DFT results

vdW-DF-C09 run on Sn3Ge8C in Pm, neutral Sn vacancy (next to 2 Ge and 2 Sn), 24-atom cell finished: average DOS within approximately ±0.4 eV of the Fermi level = 0.243 states/eV per atom